Computed values

- CaTiCl6 [R-3, #148]: r2SCAN meta-GGA hole mass (harmonic mean over directions) 1.403 m_e, shear modulus (Hill average) 13.92 GPa, Young's modulus (Hill average) 34.23 GPa, elastic constant C11 37.28 GPa, elastic constant C12 6.34 GPa
- In2Ga2SeTe3 [R3m, #160]: N12 calculated band gap 0.0 eV
- CB4Cl6O [R3m, #160], +4.5% shear, axes [0001] and [11-20]: HSE06+D3 (remark: doubtful) hole mass (harmonic mean over directions) 4.213 m_e
- Co2TaSi2 [I4/mmm, #139], -1.2% biaxial strain parallel to (100): SG4 density of states within about 0.2 eV of the Fermi level 0.479 states/eV per atom, energy relative to the unstrained cell 4.659 meV/atom, mean in-plane stress, positive in tension -4.946 GPa
- Ti3Ta2NbGe4 [Amm2], +2% biaxial strain in the (001) plane: DFT (PBEsol) calculated band gap 0.0 eV
- CaZnSe2 [I-42d, #122]: PBEsol0 calculated band gap 3.2 eV
- gamma2-CoZn13: HSE06 hybrid DFT density of states within about 0.4 eV of the Fermi level 0.176 states/eV per atom
- YOBr [R-3m], on the lattice of YOCl: r2SCAN+D3(BJ) bulk modulus 84 GPa